Calculated properties

Q: What does HSE06 give for the Zr–La complex (Zr_Hf–La_Hf) in baddeleyite-type HfO₂ (charge +1, spin 1, about C1 symmetry, nucleus: Hf with 7 O at 2.02 to 2.45 Å, 5.06 Å from the atom with the most spin) (remark: the isotropic part lacks core polarization)?
A: The isotropic ¹⁷⁷Hf hyperfine coupling a is -11.5 MHz and the axial ¹⁷⁷Hf hyperfine coupling b (A∥ = a + 2b) is -0.50 MHz.